formula & symmetry & case & theory & result \\
\hline
AlN (aluminum nitride) & - & silicon–zirconium complex (Si$_{Al}$–Zr$_{Al}$), charge 0, spin 1, about C1 symmetry, nucleus: Al with 4 N at 1.83 to 1.90 Å, 3.21 Å from the atom with the most spin & DFT-HSE06 & ²⁷Al quadrupolar coupling constant -4.06 MHz; EFG asymmetry parameter η 0.49; integrated spin magnetization in the atom's Voronoi volume 0.018 electrons; s-orbital spin population in the atom's PAW sphere 0.003 electrons; integrated p spin density inside the atomic PAW sphere 0.004 electrons; integrated d spin density inside the atomic PAW sphere 0.002 electrons \\
α-Al2O3 & R-3c & Bi on Al's site, charge -1, spin 1/2, about C3 symmetry, nucleus: Al with 6 O at 1.88 to 1.99 Å, 3.2 Å from the atom with the most spin & PBEsol on HSE06 geometries & ²⁷Al quadrupolar coupling constant 2.01 MHz; integrated spin magnetization in the atom's Voronoi volume 0.033 electrons \\